Zn-site-doped ZnO (P63mc, [Y]/([Y]+[Zn]) = 2.78%, N_Y = 1.2×10²¹ cm⁻³), neutral dopants in a periodic supercell, undoped r2SCAN lattice parameters, without SOC; LAK on r2SCAN geometries (remark: the same calculation in HSE06 missed its lab check); calculated Eg(charged) − Eg(neutral) for the undoped host with as many extra electrons in jellium: -0.009 eV; increase in the optical gap ΔEg,opt (undoped host, equal electron density in jellium): 1.313 eV; Drude effective mass of the pure host with as many conduction electrons on a homogeneous positive background: 0.469 mₑ; intraband plasma frequency of the pure host at equal electron doping with a homogeneous neutralizing background: 1.86 eV
heavily silicon-doped GaAs (F-43m, 1.4×10²¹ dopant atoms/cm³ on 6.25% of the arsenic sites), neutral dopants in a periodic supercell, undoped r2SCAN lattice parameters, without SOC; TASK on r2SCAN geometries (remark: the same calculation in HSE06 missed its lab check); calculated energy gap change of the dopant-free host with an equal number of holes in a homogeneous neutralizing background: 0.013 eV; optical bandgap increase of the undoped host with as many holes in a homogeneous neutralizing background: 0.648 eV; m*_opt (undoped host + jellium, same hole concentration): 0.429 mₑ; unscreened Drude plasma frequency of the pure host with equivalent jellium-compensated hole doping: 2.10 eV
Si3Ge (space group P-4m2) in which Te replaces 6.25% of the Ge atoms (7.5×10²⁰ cm⁻³), non-SOC calculation, ordered alloy host at its undoped r2SCAN lattice constants, periodic neutral impurity array; r2SCAN (remark: the same calculation in HSE06 missed its lab check); calculated Eg(charged) − Eg(neutral) for the undoped host with as many extra electrons in jellium: -0.006 eV
gallium-doped silicon (Fd-3m) with a substitutional dopant concentration of 9.2×10²⁰ cm⁻³ (1.85 at.%), neutral dopants in a periodic supercell, undoped r2SCAN lattice parameters, without SOC; HSE06 on r2SCAN geometries (remark: this method missed its lab check); calculated energy gap change of the dopant-free host with an equal number of holes in a homogeneous neutralizing background: -0.014 eV; m*_opt (undoped host + jellium, same hole concentration): 0.372 mₑ; unscreened Drude plasma frequency of the pure host with equivalent jellium-compensated hole doping: 1.85 eV
heavily gallium-doped SiGe (F-43m, 1.5×10²¹ dopant atoms/cm³ on 6.25% of the germanium sites), non-SOC calculation, ordered alloy host at its undoped r2SCAN lattice constants, periodic neutral impurity array; r2SCAN (remark: the same calculation in HSE06 missed its lab check); calculated energy gap change of the dopant-free host with an equal number of holes in a homogeneous neutralizing background: 0.032 eV; m*_opt (undoped host + jellium, same hole concentration): 0.349 mₑ; unscreened Drude plasma frequency of the pure host with equivalent jellium-compensated hole doping: 2.41 eV
2H-WS2 (P63/mmc) with As on 2.08% of the S sites (7.7×10²⁰ cm⁻³), bulk layered crystal, periodic array of neutral dopants, at the undoped r2SCAN+rVV10 lattice, no spin-orbit coupling; LAK on r2SCAN+rVV10 geometries (remark: the same calculation in HSE06 missed its lab check); calculated energy gap change of the dopant-free host with an equal number of holes in a homogeneous neutralizing background: 0.003 eV; m*_opt (undoped host + jellium, same hole concentration): 0.777 mₑ; unscreened Drude plasma frequency of the pure host with equivalent jellium-compensated hole doping: 1.17 eV
Ge (Fd-3m) with Sb on 0.463% of the Ge sites (2.0×10²⁰ cm⁻³), periodic array of neutral dopants, at the undoped r2SCAN lattice, no spin-orbit coupling, conduction band edge taken at L; LAK on r2SCAN geometries (remark: the same calculation in HSE06 missed its lab check); calculated Eg(charged) − Eg(neutral) for the undoped host with as many extra electrons in jellium: -0.003 eV
2H-phase MoS2 (P63/mmc) with 12.5% substitution of Re for Mo (dopant density 2.3×10²¹ cm⁻³), layered bulk crystal, periodic neutral dopants, pristine r2SCAN+rVV10 cell, no SOC; LAK on r2SCAN+rVV10 geometries (remark: the same calculation in HSE06 missed its lab check); calculated Eg(charged) − Eg(neutral) for the undoped host with as many extra electrons in jellium: -0.004 eV
ZnO (space group P63mc) with 1.39% Ge occupancy of the Zn sites (5.9×10²⁰ Ge atoms per cm³), neutral dopants in a periodic supercell, undoped r2SCAN lattice parameters, without SOC; TASK on r2SCAN geometries (remark: the same calculation in HSE06 missed its lab check); calculated Eg(charged) − Eg(neutral) for the undoped host with as many extra electrons in jellium: -0.061 eV; increase in the optical gap ΔEg,opt (undoped host, equal electron density in jellium): 1.230 eV; Drude effective mass of the pure host with as many conduction electrons on a homogeneous positive background: 0.458 mₑ; intraband plasma frequency of the pure host at equal electron doping with a homogeneous neutralizing background: 1.88 eV
crystalline silicon (Fd-3m) doped to 1.5×10²¹ cm⁻³ with substitutional bismuth (3.12 atomic percent), neutral dopants in a periodic supercell, undoped r2SCAN lattice parameters, without SOC; LAK on r2SCAN geometries (remark: the same calculation in HSE06 missed its lab check); calculated Eg(charged) − Eg(neutral) for the undoped host with as many extra electrons in jellium: -0.009 eV; Drude effective mass of the pure host with as many conduction electrons on a homogeneous positive background: 0.388 mₑ; intraband plasma frequency of the pure host at equal electron doping with a homogeneous neutralizing background: 2.35 eV
4H-SiC:As (P63mc, [As] = 1.0×10²¹ cm⁻³, 2.08% of C sites), neutral dopant in a periodic supercell, hexagonal site with 4 Si neighbors, undoped r2SCAN lattice parameters, 3m site symmetry, without SOC; r2SCAN (remark: the same calculation in HSE06 missed its lab check; another form is close in energy, and other methods may prefer it); calculated Eg(charged) − Eg(neutral) for the undoped host with as many extra electrons in jellium: -0.009 eV; Drude effective mass of the pure host with as many conduction electrons on a homogeneous positive background: 0.429 mₑ; intraband plasma frequency of the pure host at equal electron doping with a homogeneous neutralizing background: 1.80 eV
In2O3 (Ia-3) with H on 4.17% of the O sites (1.9×10²¹ cm⁻³), periodic array of neutral dopants, at the undoped r2SCAN lattice, no spin-orbit coupling; TASK on r2SCAN geometries (remark: the same calculation in HSE06 missed its lab check); calculated Eg(charged) − Eg(neutral) for the undoped host with as many extra electrons in jellium: -0.098 eV; increase in the optical gap ΔEg,opt (undoped host, equal electron density in jellium): 1.543 eV; Drude effective mass of the pure host with as many conduction electrons on a homogeneous positive background: 0.458 mₑ; intraband plasma frequency of the pure host at equal electron doping with a homogeneous neutralizing background: 2.40 eV
heavily silicon-doped InAs (F-43m, 1.1×10²¹ dopant atoms/cm³ on 6.25% of the arsenic sites), periodic dopant array, charge state q = 0, cell fixed to the undoped r2SCAN+rVV10 lattice, no SOC; r2SCAN (remark: the same calculation in HSE06 missed its lab check); calculated energy gap change of the dopant-free host with an equal number of holes in a homogeneous neutralizing background: 0.021 eV; optical bandgap increase of the undoped host with as many holes in a homogeneous neutralizing background: 0.573 eV; m*_opt (undoped host + jellium, same hole concentration): 0.504 mₑ; unscreened Drude plasma frequency of the pure host with equivalent jellium-compensated hole doping: 1.74 eV
bulk SnO2 (P42/mnm) in which P substitutes for 6.25 mol% of the Sn (dopant density 1.7×10²¹ cm⁻³), neutral dopants in a periodic supercell, undoped r2SCAN lattice parameters, without SOC; HSE06 on r2SCAN geometries (remark: this method missed its lab check); calculated Eg(charged) − Eg(neutral) for the undoped host with as many extra electrons in jellium: -0.156 eV; increase in the optical gap ΔEg,opt (undoped host, equal electron density in jellium): 1.752 eV; Drude effective mass of the pure host with as many conduction electrons on a homogeneous positive background: 0.418 mₑ; intraband plasma frequency of the pure host at equal electron doping with a homogeneous neutralizing background: 2.38 eV
ZnO (space group P63mc) with 1.39% In occupancy of the Zn sites (5.9×10²⁰ In atoms per cm³), neutral dopants in a periodic supercell, undoped r2SCAN lattice parameters, without SOC; r2SCAN (remark: the same calculation in HSE06 missed its lab check); calculated Eg(charged) − Eg(neutral) for the undoped host with as many extra electrons in jellium: -0.012 eV; increase in the optical gap ΔEg,opt (undoped host, equal electron density in jellium): 0.947 eV; Drude effective mass of the pure host with as many conduction electrons on a homogeneous positive background: 0.395 mₑ; intraband plasma frequency of the pure host at equal electron doping with a homogeneous neutralizing background: 1.43 eV
heavily silicon-doped InAs (F-43m, 1.1×10²¹ dopant atoms/cm³ on 6.25% of the indium sites), periodic dopant array, charge state q = 0, cell fixed to the undoped r2SCAN+rVV10 lattice, no SOC; LAK on r2SCAN geometries (remark: the same calculation in HSE06 missed its lab check); calculated Eg(charged) − Eg(neutral) for the undoped host with as many extra electrons in jellium: -0.014 eV
Zr-doped InGaZnO4 (R3m, 11.1% of In sites substituted, 1.4×10²¹ cm⁻³), Ga and Zn on separate crystal planes, periodically arranged neutral dopants, cell fixed to the undoped r2SCAN one, spin-orbit interaction omitted; LAK on r2SCAN geometries (remark: the same calculation in HSE06 missed its lab check); calculated Eg(charged) − Eg(neutral) for the undoped host with as many extra electrons in jellium: 0.017 eV; increase in the optical gap ΔEg,opt (undoped host, equal electron density in jellium): 1.343 eV; Drude effective mass of the pure host with as many conduction electrons on a homogeneous positive background: 0.465 mₑ; intraband plasma frequency of the pure host at equal electron doping with a homogeneous neutralizing background: 2.01 eV
InP (F-43m) with Ge on 6.25% of the P sites (1.2×10²¹ cm⁻³), periodic array of neutral dopants, at the undoped r2SCAN+rVV10 lattice, no spin-orbit coupling; r2SCAN (remark: the same calculation in HSE06 missed its lab check); calculated energy gap change of the dopant-free host with an equal number of holes in a homogeneous neutralizing background: 0.024 eV; optical bandgap increase of the undoped host with as many holes in a homogeneous neutralizing background: 0.541 eV; m*_opt (undoped host + jellium, same hole concentration): 0.547 mₑ; unscreened Drude plasma frequency of the pure host with equivalent jellium-compensated hole doping: 1.76 eV
Si3Ge (space group P-4m2) in which Ga replaces 6.25% of the Ge atoms (7.5×10²⁰ cm⁻³), non-SOC calculation, ordered alloy host at its undoped r2SCAN lattice constants, periodic neutral impurity array; TASK on r2SCAN geometries (remark: the same calculation in HSE06 missed its lab check); calculated energy gap change of the dopant-free host with an equal number of holes in a homogeneous neutralizing background: 0.017 eV; m*_opt (undoped host + jellium, same hole concentration): 0.316 mₑ; unscreened Drude plasma frequency of the pure host with equivalent jellium-compensated hole doping: 1.81 eV
bulk SnO2 (P42/mnm) in which Sb substitutes for 4.17 mol% of the Sn (dopant density 1.1×10²¹ cm⁻³), neutral dopants in a periodic supercell, undoped r2SCAN lattice parameters, without SOC; r2SCAN (remark: the same calculation in HSE06 missed its lab check); calculated Eg(charged) − Eg(neutral) for the undoped host with as many extra electrons in jellium: -0.007 eV; increase in the optical gap ΔEg,opt (undoped host, equal electron density in jellium): 1.483 eV; Drude effective mass of the pure host with as many conduction electrons on a homogeneous positive background: 0.405 mₑ; intraband plasma frequency of the pure host at equal electron doping with a homogeneous neutralizing background: 1.98 eV
4H-SiC:P (P63mc, [P] = 3.0×10²¹ cm⁻³, 6.25% of Si sites), neutral dopants periodically arranged on quasi-cubic sites (4 C neighbors, symmetry 3m), undoped lattice constants from r2SCAN, SOC omitted; HSE06 on r2SCAN geometries (remark: this method missed its lab check; another form is close in energy, and other methods may prefer it); calculated Eg(charged) − Eg(neutral) for the undoped host with as many extra electrons in jellium: -0.092 eV; Drude effective mass of the pure host with as many conduction electrons on a homogeneous positive background: 0.482 mₑ; intraband plasma frequency of the pure host at equal electron doping with a homogeneous neutralizing background: 2.94 eV
heavily carbon-doped InP (F-43m, 1.2×10²¹ dopant atoms/cm³ on 6.25% of the phosphorus sites), periodic dopant array, charge state q = 0, cell fixed to the undoped r2SCAN+rVV10 lattice, no SOC; LAK on r2SCAN geometries (remark: the same calculation in HSE06 missed its lab check); calculated energy gap change of the dopant-free host with an equal number of holes in a homogeneous neutralizing background: 0.018 eV; optical bandgap increase of the undoped host with as many holes in a homogeneous neutralizing background: 0.477 eV; m*_opt (undoped host + jellium, same hole concentration): 0.581 mₑ; unscreened Drude plasma frequency of the pure host with equivalent jellium-compensated hole doping: 1.71 eV
bulk SnO2 (P42/mnm) in which As substitutes for 4.17 mol% of the Sn (dopant density 1.1×10²¹ cm⁻³), neutral dopants in a periodic supercell, undoped r2SCAN lattice parameters, without SOC; TASK on r2SCAN geometries (remark: the same calculation in HSE06 missed its lab check); calculated Eg(charged) − Eg(neutral) for the undoped host with as many extra electrons in jellium: -0.021 eV; increase in the optical gap ΔEg,opt (undoped host, equal electron density in jellium): 1.390 eV; Drude effective mass of the pure host with as many conduction electrons on a homogeneous positive background: 0.412 mₑ; intraband plasma frequency of the pure host at equal electron doping with a homogeneous neutralizing background: 1.96 eV
Te-doped Si3Ge (P-4m2, 1.5×10²¹ cm⁻³, 4.17% of Si sites substituted), ordered alloy, periodic array of neutral dopants, site beside 2 Si and 2 Ge, at the undoped r2SCAN lattice, site symmetry mm2, no spin-orbit coupling; TASK on r2SCAN geometries (remark: the same calculation in HSE06 missed its lab check; another form is close in energy, and other methods may prefer it); calculated Eg(charged) − Eg(neutral) for the undoped host with as many extra electrons in jellium: -0.074 eV